Calculated properties

| compound | space group | case | method | remark | result |
|---|---|---|---|---|---|
| the reactant complex of the gas-phase insertion MoCl4 + SiH2 → Mo(SiH2Cl)Cl3 | - | triplet | ωB97X-D3(BJ) | - | Mo-Cl distance (bond that the reaction breaks) 2.33 Å; Mo-Cl Mayer bond order (bond that the reaction breaks) 0.75; Mo-Si distance (bond that the reaction forms) 3.00 Å; Mo-Si Mayer bond order (bond that the reaction forms) 0.29; Si-Cl distance (bond that the reaction forms) 2.34 Å; Si-Cl Mayer bond order (bond that the reaction forms) 0.59 |
| the reaction CH2CH(CH2)O* → CH2CHCH2* + O* on Rh(211) | - | - | optB88-vdW//rev-vdW-DF2 | not checked against measurements | reaction energy (each species adsorbed separately) -1.43 eV |
| monoclinic HfO2, space group P21/c, doped with aluminum (6.25% of cation sites) and containing 1.56% compensating oxygen vacancies | - | in-plane lattice fixed to the polar phase's (001) plane at +1% biaxial strain, most stable orientation of this phase, one Hf30Al2O63 special quasirandom structure | HSE06 on r²SCAN+rVV10 geometries | not checked against measurements | energy relative to the polar Pca21 film -59.1 meV per formula unit |
| dissociation of surface-bound cyclo[CH2CH2CH2CH2CH2CH] into cyclo[CH2CH2CH2CH2CHCH]* and H* on Mo3Si(110) terminated by Si | - | - | optB88-vdW//rev-vdW-DF2 | not checked against measurements | reaction energy (each species adsorbed separately) 0.95 eV |
| hydroxylated m-ZrO2(-111), bridging OH coverage 4.5 nm⁻² | - | reaction Ru(tmm)(CO)3 → Ru(tmm)(CO)2* + CO (Ru(tmm)(CO)3 = tricarbonyl(trimethylenemethane)ruthenium) at a full inhibitor layer of acetic acid (bound by AcOH + OH* → C2H3O2* + H2O; 4.5 per nm²), lateral cell area 1.33 nm², under 10 Pa of gas | transition-state theory on optB88-vdW//r²SCAN+rVV10 | not checked against measurements; from a constrained structure, not a true saddle; the final products' energy is unknown; with estimated vibrations | log10 of the net rate per site in s⁻¹, ignoring competing reactions (150 °C) -33.2; log10 of the net rate per site in s⁻¹, ignoring competing reactions (250 °C) -27.0; log10 of the net rate per site in s⁻¹, ignoring competing reactions (350 °C) -22.7 |
| gas-phase reaction SiI3OCH(CH3)2 → CH3CHCH2 + SiI3OH | - | - | rev-vdW-DF2//PBE0-D3(BJ) | the same calculation in ωB97M-V missed its lab check on main-group barriers | activation enthalpy at 298 K (one step) 185.2 kJ/mol |
| LaAlO3 (amorphous) | - | reaction La-O + H2O → La-OH + H-O of one molecule with one La-O bond, at one 2.67 Å bond picked as typical, with the attacked La bonded to 7 O, and the leaving O to 1 Al and 3 La at angles of 100°, 102° and 103° to the bond, in the product | r²SCAN+rVV10 | a learned potential made the glass; other bonds change too; the molecule falls apart with no barrier | Bader charge of the attacked La 2.11 e; Bader charge of the leaving O -1.46 e; Bader charge of the molecule's O -1.47 e; Bader charge of the transferred H 0.62 e |
| aqueous cleavage of the Si-O bond of Si(OH)2-O in the ring Si(OH)2O(Si(OH)2O)2 (a cluster model of strained SiO2) by H3PO4 | - | with 3 extra explicit water molecules and 1 M etchant, via an associative route other than the lowest route identified | ωB97M-V/SMD//B3LYP-D4 | this method missed its lab check | Gibbs energy barrier at 25 °C (largest rise from the reactants or any minimum reached first) 77.5 kJ/mol |
| an interstitial H2 molecule in amorphous InGaZnO4 of low density (4.75 g/cm³) | - | mean over sites beside voids, Fermi level at the conduction band minimum, against H2 gas | HSE06 (relaxed in HSE06) | a learned potential made the glass; not checked against measurements | formation energy (charge 0, where H2 stays whole) -0.09 eV |
| the gas-phase dissociative electron attachment e⁻ + GaH3(PMe3) → GaH2(PMe3) + H⁻ | - | - | CCSD(T)//ωB97X-D3(BJ) | not checked against measurements | thermochemical threshold energy at 0 K 2.73 eV |
| gas-phase dissociation SiF3(StBu)⁺ → SiF3 + StBu⁺ (rearranged) | - | - | ωB97M-V//ωB97X-D3(BJ) | not checked against measurements | dissociation energy at 0 K 1.05 eV |
| third transition state in the aqueous cleavage of the Ge-Si bond of GeF3-SiH3 (a cluster model of SiGe) by F⁻ | - | 3 further explicit waters, etchant at 1 mol/L, associative path; at this point: Ge-Si breaks and 2 H transfers | B3LYP-D4/C-PCM | - | Ge-Si distance (bond to the leaving group) 3.268 Å; magnitude of the imaginary frequency 843 cm-1 |
| Br/Ge(001)-(2×1) | - | reaction H(g) + Br* → HBr(g) (abstraction by a radical) at a surface Ge atom, surface cell area 2.56 nm² | r²SCAN+rVV10 | this method missed its lab check on barriers; no saddle was found | activation barrier (from the start of the path) 0.00 eV; overall barrier (largest rise from any state to a later one, desorption included) 0.32 eV |
| a-Si3N4 surface model with 4.3 NH2 sites and 4.3 NH sites per nm² | - | etch step (*N)2SiF2 + H2O(g) → (*N)SiF2(OH) + *NH (H2O breaking the Si-N back bond; once the site has reacted with 1 HF; the site also has a dative bond to *NH), at the Si that starts bonded to F at 1.64, F at 1.68, N at 1.86, N at 1.96 and N at 1.97 Å, whose 1.96 Å bond breaks, 1.16 nm² cell | RPBE//r²SCAN+rVV10 | not checked against measurements; one patch of a glass that a learned potential made; one site of one small amorphous model; other bonds change too; the surface is metastable, as it has a lower form | reaction energy (from the separated reactants to the product, at the best site found) -3.42 eV |
| RhAl | Pm-3m | B trapped at a vacancy of Al | r²SCAN+rVV10 on rescaled r²SCAN geometries | not checked against measurements | log10 of the vacancies per host atom needed to trap half of the B (100 °C) -42.1; log10 of the vacancies per host atom needed to trap half of the B (400 °C) -23.9; log10 of the vacancies per host atom needed to trap half of the B (800 °C) -15.5 |
| the gas-phase dissociative ionization e⁻ + ReO3Me → ReO3⁺ + CH3 + 2 e⁻ | - | - | ωB97M-V//ωB97X-D3(BJ) | not checked against measurements; unsure, as CCSD(T) disagrees | thermochemical threshold energy at 0 K 14.20 eV |
| C2H2 adsorbed on Si(100)-(2×1), with one Cl on each dimer atom | - | coverage 0.85 per nm², intact | rev-vdW-DF2//r²SCAN+rVV10 | not checked against measurements; at best metastable, as a reacted form is lower in r2SCAN+rVV10 | adsorption energy (negative if bound) -0.13 eV |
| molybdenum (Mo) | Im-3m, #229 | stretched along [110], otherwise unconstrained | r2SCAN | not checked against measurements; in r2SCAN an instability sets in before the peak | engineering tensile strain at the peak stress 30 % |
| β-Ga2O3 (C2/m) with 4.17% W occupancy of the Ga sublattice (N_W = 1.6×10²¹ cm⁻³) | - | neutral dopants periodically arranged on Cs sites with 6-fold oxygen coordination, undoped lattice constants from r2SCAN, SOC omitted | r2SCAN | not checked against measurements; dopant states pin the Fermi level, so the carrier count is an estimate | band velocity relative to the undoped band's (corrected for the array's band folding, conduction band, at the level that 0.5 electrons per dopant would reach) 0.98; spectral weight kept by the unfolded band (conduction band, at the level that 0.5 electrons per dopant would reach) 96 %; share of the band on W (conduction band, at the level that 0.5 electrons per dopant would reach) 1.4 %; share of the band on the replaced atom before doping (conduction band, at the level that 0.5 electrons per dopant would reach) 2.2 % |
| N diffusion in tetragonal MoSi2 from the subsurface toward the Si-terminated (112) facet | - | 1.2 nitrogen atoms per square nanometer, reaching the best surface site from the best buried site no deeper than 2.15 Å | BEEF-vdW on rescaled rev-vdW-DF2 geometries | not checked against measurements | overall barrier (without zero-point energy) 0.32 eV |
| gas-phase reaction Hf(CH3)2Cp2 + B(OH)(OSiH3)2 → Hf(OB(OSiH3)2)(CH3)Cp2 + CH4 | - | second reactant: a molecular model of boron's hydroxyl; surface modeled: silica | ωB97M-V//ωB97X-D3(BJ) | not checked against measurements | activation enthalpy at 298 K (from separated reactants, singlet path) 21.3 kJ/mol |
| OH-terminated amorphous HfO2 (6.7 OH nm⁻²) | - | reaction O-H* + Hf(OtBu)4 → O-Hf(OtBu)3* + tBuOH (Hf(OtBu)4 = tetrakis(tert-butoxo)hafnium) at a full inhibitor layer of bis(dimethylamino)dimethylsilane (bound by SiMe2(NMe2)2 + H* → SiC4H12N* + C2H7N; 1.7 per nm²), lateral cell area 1.19 nm², under 10 Pa of gas | transition-state theory on optB88-vdW//r²SCAN+rVV10 | not checked against measurements; a higher saddle may lie on the way; a surface atom is drawn up, over an unknown barrier; an unconfirmed saddle; crowded by its periodic images; one patch of a glass that a learned potential made; with estimated vibrations | Arrhenius activation energy of the reaction from the adsorbed state (250 °C) 1.62 eV; log10 of the rate constant of the reaction from the adsorbed state in s⁻¹ (250 °C) -2.9 |
| bare TiSi2 (001) substrate (C54 phase) | - | C atom (in C2H6NSn; bonded to 3 H and N) of reacted Sn(NMe2)4 (split into C2H6NSn (on Si and Ti), 2 × C2H6N (on Ti) and C2H6N (on Si)), at a coverage of 0.64/nm² | r²SCAN on r²SCAN+rVV10 geometries | the thin slab distorts; the surface is metastable, as it has a lower form; other products may be lower | Bader charge of C (ground state) 0.40 e |
| amorphous SiO2 with a surface fluorine density of 4.1 nm⁻² | - | B atom (in BCl2; bonded to 2 Cl, and to O of the surface) of reacted BCl3 (split into BCl2 (on O) and Cl (on Si)), at a coverage of 0.69/nm² | PBEsol ΔSCF on r²SCAN+rVV10 geometries | its lab check passed, but had no case like this; one small patch, and a learned potential made the glass; the surface is metastable, as it has a lower form; other products may be lower | core-level B 1s binding energy (from the vacuum level of the adsorbate-free surface, calibrated to one measured line) 199.56 eV |
| niobium tetraiodide (NbI4) | Cmc21, #36 | - | r²SCAN+rVV10//rev-vdW-DF2 | not checked against measurements | harmonic free energy of formation at 200 °C (from solid Nb and I2 gas at 1 bar) -0.569 eV/atom; harmonic free energy of formation at 300 °C (from solid Nb and I2 gas at 1 bar) -0.505 eV/atom; harmonic free energy of formation at 400 °C (from solid Nb and I2 gas at 1 bar) -0.443 eV/atom |
| bare TiN(100) versus amorphous SiO2 with 4.1 OH per nm² | - | initial uptake of RuO4 after the inhibitor isopropanol (100 Pa; a layer with a one-molecule gap in each cell wherever it stays), 10 Pa precursor partial pressure | transition-state theory on optB88-vdW//r²SCAN+rVV10 (no better than guessing on published processes) | r2SCAN+rVV10 missed its lab check on sticking probabilities; first steps on ideal surfaces, not a film's selectivity; one patch of a glass that a learned potential made; the limits are for a further step that takes 1 s or no time; the slab has a lower form; this approach missed its lab check on selectivity; uptake on SiO2 is rough; uptake on TiN(100) is rough | lower limit of log10 of the uptake rate on TiN(100) over that on SiO2 (150 °C) 10.1; lower limit of log10 of the uptake rate on TiN(100) over that on SiO2 (250 °C) 9.0; lower limit of log10 of the uptake rate on TiN(100) over that on SiO2 (350 °C) 8.2; upper limit of log10 of the uptake rate on TiN(100) over that on SiO2 (150 °C) 22.2; upper limit of log10 of the uptake rate on TiN(100) over that on SiO2 (250 °C) 21.1; upper limit of log10 of the uptake rate on TiN(100) over that on SiO2 (350 °C) 20.3 |
| gas-phase reaction SeH(tBu) → SeH2 + Me2C=CH2 | - | - | CCSD(T)//PBE0-D3(BJ) | not checked against measurements | activation enthalpy at 298 K (one step) 227.0 kJ/mol |
| gas-phase dissociative electron attachment e⁻ + nPr → C3H6 + H⁻ | - | parent molecule: propyl radical | PBE0-D3(BJ)//ωB97X-D3(BJ) | not checked against measurements | thermochemical threshold energy at 0 K 0.91 eV |
| [Fe(CN)(H2O)5]⁺(aq) | - | octahedral, quintet, ligand bound by 1 C; ligand, in any protonation state: cyanide | B3LYP-D4/C-PCM with 12 explicit outer waters | - | mean bond length from Fe to the ligand's C 2.132 Å; mean bond length from Fe to water 2.202 Å; number of hydrogen bonds donated to the outer waters 10; number of hydrogen bonds accepted from the outer waters 7 |
| gas-phase electron-impact dissociative ionization e + GaF2 → GaF⁺ + F + 2e | - | - | ωB97M-V//ωB97X-D3(BJ) | not checked against measurements | thermochemical threshold energy at 0 K 13.44 eV |
| GeSi3 | P-4m2, #115 | La_Si defect, at the 2g position of the ordered alloy, a site surrounded by 2 Si and 2 Ge atoms at 2.38 Å on average | r²SCAN with HSE06 band edges | this method missed its lab check | highest stable charge 1 e; lowest stable charge -1 e |
| gaseous WCl4 | - | name: tungsten tetrachloride | ωB97M-V without VV10//ωB97X-D3(BJ) | - | dipole moment 0.00 D |